compound & case & method & remark & result \\
\hline
vacuum-separated HfO2 (100) slab containing 6 cation planes and constructed from the non-centrosymmetric orthorhombic structure (space group Pca2_1) & polar axis c, 1 by 2 supercell, bare, Zr_Hf doping at 1 per 51 Å² cell, dopants in the subsurface cation layer & r²SCAN+rVV10 & this method missed its lab check & segregation energy from the film's middle (negative if favorable) -0.019 eV per Zr \\
crystalline BAs (F-43m) containing 6.25 Mg_B impurities per hundred B sites (2.3×10²¹ cm⁻³) & neutral dopants in a periodic supercell, undoped r2SCAN lattice parameters, without SOC & HSE06 on r²SCAN geometries & this method missed its lab check & Drude effective mass for an equal density of holes in the rigid bands of the undoped host 0.380 m_0; unscreened plasmon energy of the undoped host at matched hole density in the rigid-band approximation (RBA) 2.88 eV \\
the reaction AlH2(EtCp)* → AlH(EtCp)* + H* on Al-terminated NiAl(100) & - & r²SCAN+rVV10//rev-vdW-DF2 & the same calculation in rev-vdW-DF2 missed its lab check & transition-state energy referenced to the vapour-phase reactant -3.06 eV \\
amorphous In-Ga oxide (In:Ga = 2:1) & O atom (bonded to 2 In and 1 Ga; 3.75 Å from the defect) at interstitial H (charge +1; as a hydroxyl; nearest metals In at 2.4 Å, In at 2.4 Å, In at 2.7 Å, Ga at 2.7 Å and Ga at 2.9 Å) & LAK on r²SCAN geometries & such values missed their lab check; a learned potential made the glass & C_Q (e²qQ/h) of ¹⁷O 3.53 MHz \\
hydrolytic Si–O bond scission of Si(OH)2–O in cyclic Si(OH)2O(SiH2O)3 (cluster model for SiO2), aided by NH3, in water & 3 additional explicit water molecules, 1 M etchant, associative mechanism & ωB97M-V/C-PCM//B3LYP-D4 & this method missed its lab check & Gibbs free energy barrier at 25 °C (largest rise from the reactants or any preceding minimum) 68.4 kJ mol⁻¹; log₁₀(k_TST/s⁻¹) per bond (25 °C, [etchant] = 1 M) 0.8 \\
amorphous Ga-Zn oxide (Ga:Zn = 1:1) & Ga atom (bonded to 5 O; to 4 O without the defect; 2.43 Å from the defect) at an O vacancy holding two H (charge +2; as one H on metal and a hydroxyl; the missing O was bonded to 2 Ga and 1 Zn; nearest metals Ga at 1.5 Å, Zn at 2.4 Å, Ga at 2.5 Å, Zn at 3.1 Å and Zn at 3.3 Å) & r²SCAN & such values missed their lab check; a learned potential made the glass & C_Q (e²qQ/h) of ⁷¹Ga -27.2 MHz; asymmetry parameter η of the electric field gradient tensor 0.11 \\
baddeleyite (zirconium oxide) & N_O-N_O associate, charge +3, spin 1/2, on the O site with 3 Zr at a mean 2.09 Å and the O site with 3 Zr at a mean 2.09 Å, about C1 symmetry, nucleus: O with 4 Zr at 2.15 to 2.27 Å, 2.99 Å from the atom with the most spin & HSE & - & isotropic hyperfine interaction with the oxygen-17 nucleus -2.84 MHz; uniaxial hyperfine constant b of the oxygen-17 nucleus (A∥ = a + 2b) -2.20 MHz; integrated spin magnetization in the atom's Voronoi volume 0.014 electrons; integrated p spin density inside the atomic PAW sphere 0.010 electrons \\
NH2/H-terminated GaN(10-10) (one NH2 per surface Ga, one H per surface N) & etch step *Ga + *NH2 + HF(g) + NH3(g) → *Ga-F + NH3(g) + NH3(g) (HF turning NH2 into NH3, with NH3 as the proton's relay), supercell cross-section 0.99 nm² & HSE06-D3(BJ)//r²SCAN+rVV10 & - & theoretical pre-reaction bandgap of the thin slab with surface states 3.57 eV; E_HOMO − E_vac of the slab before reaction -5.73 eV; energy of the lowest unoccupied state of the initial slab, referenced to vacuum -2.15 eV; theoretical electronic gap of the thin product slab (surface states included, no gas-phase products present) 3.57 eV; vacuum-referenced energy of the slab's highest occupied state after reaction and desorption of any volatile product -6.06 eV; E_LUMO of the reacted slab (E_vac = 0, any gas product removed) -2.48 eV \\